First-principles data

crystal  space group  system  functional  remark  A_iso(¹⁷⁷Hf) [MHz]  axial part (A∥ − A_iso)/2 of the ¹⁷⁷Hf hyperfine tensor [MHz]
monoclinic HfO2  P21/c  N on O's site next to interstitial Li, charge +1, spin 1/2, on the O site with 3 Hf at a mean 2.08 Å, about C1 symmetry, nucleus: Hf with 6 O at 2.07 to 2.23 Å, 1 N at 2.15 Å and 1 Li at 2.46 Å, 2.15 Å from the atom with the most spin  PBEsol on HSE06 geometries  this charge is never the stable one; the isotropic part lacks core polarization  -14.2  -0.67